bond cleavage in HCOOH* yielding COOH* and H* on the (111) facet of Ir after preadsorption of 1.9 C5H4Et per nm², cell cross-section 1.61 nm^2 by rev-vdW-DF2 (remark: this method missed its lab check on clean surfaces' barriers) → activation barrier relative to the adsorbed reactant 0.55 eV, reverse E_a relative to isolated adsorbed products 1.20 eV
reaction Rh(EtCp)(cod)* → Rh(cyclo[CH2CH2CHCHCH2CHCHCH])(EtCp)* + H* on Rh(111) precovered with 1.3 (EtCp) per nm², 1.57 nm² cell, cod: 1,5-cyclooctadiene by optB88-vdW//rev-vdW-DF2 (remark: the same calculation in rev-vdW-DF2 missed its lab check on clean surfaces' barriers) → activation barrier relative to the adsorbed reactant 0.56 eV, transition-state destabilisation relative to the clean surface, both energies referenced to the gas (positive = less stable) 0.05 eV
the reaction N2H4* → NH2NH* + H* on Ru(10-15) precovered with 8.9 O per nm², 1.35 nm² cell by rev-vdW-DF2 (remark: this method missed its lab check on clean surfaces' barriers; the layer rearranges into a higher form than its reference, and a lower one may exist; the search may have missed a lower arrangement of the layer) → activation barrier relative to the adsorbed reactant 1.35 eV, reverse E_a relative to isolated adsorbed products 0.75 eV, transition-state destabilisation relative to the clean surface, both energies referenced to the gas (positive = less stable) 0.54 eV
reaction Al(acac)* → Al* + acac* on Al-terminated Ni2Al3(10-11), acac: acetylacetonate by optB88-vdW//rev-vdW-DF2 (remark: the same calculation in rev-vdW-DF2 missed its lab check) → activation barrier relative to the adsorbed reactant 0.87 eV
reaction Cu(dmap)2* → Cu(dmap)* + dmap* on Al-terminated θ-CuAl2(001) precovered with 16.4 H per nm², 1.83 nm² cell, dmap: 1-dimethylamino-2-propoxide by r2SCAN+rVV10//rev-vdW-DF2 (remark: the same calculation in rev-vdW-DF2 missed its lab check on clean surfaces' barriers; the surface itself rearranges; a bond is so stretched that an adsorbate may be little more than its pieces; the layer rearranges into a higher form than its reference, and a lower one may exist; an adsorbed state may be short-lived; it may split as it lands; may include a further rebuilding of the surface) → activation barrier relative to the adsorbed reactant 0.55 eV
N(CH3)3 release from AlH3(N(CH3)3)* on Mo(110) precovered with 10.7 O per nm², leaving AlH3* and N(CH3)3*, cell cross-section 1.12 nm^2 by r2SCAN+rVV10//rev-vdW-DF2 (remark: the same calculation in rev-vdW-DF2 missed its lab check on clean surfaces' barriers; the layer rearranges into a higher form than its reference, and a lower one may exist; an adsorbed state may be short-lived; it may split as it lands; the layer has a lower arrangement that the search missed; only an estimate, as no saddle converged; further bonds break past the saddle) → activation barrier relative to the adsorbed reactant 1.41 eV
reaction Si2Cl6* → SiCl2SiCl3* + Cl* on Si-terminated CoSi2(111) precovered with 2.7 Me-amd per nm², 1.49 nm² cell, Me-amd: N,N'-dimethylacetamidinate by rev-vdW-DF2 (remark: this method missed its lab check on clean surfaces' barriers; the layer has a lower arrangement that the search missed; the barrier may be too low, as DFT didn't follow the whole path) → activation barrier relative to the adsorbed reactant 0.24 eV, E_TS − E(gas-phase reactant) -0.32 eV
surface reaction SiH2I2* → SiH2I* + I* over IrSi(011), Si-terminated, axes b < a < c, with a preadsorbed Cl density of 8.9 per nm², cell cross-section 1.57 nm^2 by rev-vdW-DF2 (remark: this method missed its lab check on clean surfaces' barriers; it may split as it lands; DFT didn't follow the whole path) → activation barrier relative to the adsorbed reactant 0.65 eV
reaction Al(acac)Cl* → Al(acac)* + Cl* on Al-terminated NiAl(100), acac: acetylacetonate by r2SCAN+rVV10//rev-vdW-DF2 (remark: the same calculation in rev-vdW-DF2 missed its lab check; an earlier saddle may be higher) → activation barrier relative to the adsorbed reactant 0.78 eV
surface reaction SiH2I2_ad → SiHI2_ad + H_ad on Si-terminated MoSi2(112) (tetragonal phase) in the presence of 8.1 coadsorbed Cl per nm², cell cross-section 1.24 nm^2 by rev-vdW-DF2 (remark: this method missed its lab check on clean surfaces' barriers; the surface itself rearranges; the layer has a lower arrangement that the search missed; the layer rearranges into a higher form than its reference, and a lower one may exist; may include a further rebuilding of the surface) → activation barrier relative to the adsorbed reactant 2.15 eV
reaction Ni(dmap)2* → Ni(CH3N(CH3)CH2C(CH3)O)(dmap)* + H* on Ni/Si-terminated NiSi(010) (axes b < a < c), dmap: 1-dimethylamino-2-propoxide by RPBE//rev-vdW-DF2 (remark: a much lower path may exist; may include a sideways shift of the top layer, which this method favours) → activation barrier relative to the adsorbed reactant 1.32 eV, E_TS − E(gas-phase reactant) -0.26 eV
surface reaction Si3H8_ad → SiH3SiH2SiH2_ad + H_ad on Si-terminated WSi2(112) (tetragonal phase) in the presence of 14.5 coadsorbed F per nm², cell cross-section 1.24 nm^2 by optB88-vdW//rev-vdW-DF2 (remark: the same calculation in rev-vdW-DF2 missed its lab check on clean surfaces' barriers; the surface itself rearranges; the layer rearranges into a lower form than its reference; the layer has a lower arrangement that the search missed; counts from the reactant's rearranged layer; the top may be too high, as its layer is in a higher form than the reactant's; may include a further rebuilding of the surface) → activation barrier relative to the adsorbed reactant 1.76 eV